Calculated properties

Substitutional Zr (Cu site) at the 1/2⟨110⟩ dislocation of edge character in Cu in Fm-3m, cubic (b = 1/2⟨110⟩, line direction ⟨112⟩, slip plane (111), defect spacing of 8.7 Å along the line) was studied in PBEsol, where its Zr nearest-neighbour distance in bulk equals 2.61 Å and its q_Löwdin(Zr), bulk equals -0.56 e.
Zirconium solute on a ruthenium site at an edge ⟨a⟩ dislocation on the basal plane of Ru in P6_3/mmc, hexagonal (slip vector 1/3⟨11-20⟩, slip plane (0001), line sense along ⟨1-100⟩, linear defect density 1 per 9.3 Å) was studied in PBEsol, where its shortest bond length of Zr at the dislocation core equals 2.56 Å, its Löwdin atomic charge of Zr at the dislocation core equals 0.15 e, its distance of the lowest-energy site from the dislocation core centre equals 1.8 Å and its percentage excess in Voronoi volume at its preferred site in the pristine core equals 8.9 %.
Zr solute substituting for Rh at the 60° dislocation with Burgers vector 1/2⟨110⟩ in Rh in Fm-3m, cubic (b = 1/2⟨110⟩, line direction ⟨110⟩, slip plane (111), defect spacing of 8.0 Å along the line) was studied in PBEsol, where its shortest bond length of Zr at the dislocation core equals 2.63 Å, its Löwdin atomic charge of Zr at the dislocation core equals 0.19 e, its distance of the lowest-energy site from the dislocation core centre equals 3.0 Å and its percentage excess in Voronoi volume at its preferred site in the pristine core equals 7.3 %.